First-principles data

Formula; Symmetry; Case; Theory; Bader charge on Fe for defect charge state q = +2 [e]; Bader charge on Fe for defect charge state q = +1 [e]; Bader charge on Fe for defect charge state q = 0 [e]; Bader charge on Fe for defect charge state q = -1 [e]; Bader charge on Fe for defect charge state q = -2 [e]; Bader charge on Fe for defect charge state q = -3 [e]
Si2CN4 (silicon carbodiimide nitride); Aea2; Fe interstitial; r²SCAN; 1.34; 1.12; 0.90; 1.12; 0.97; 0.83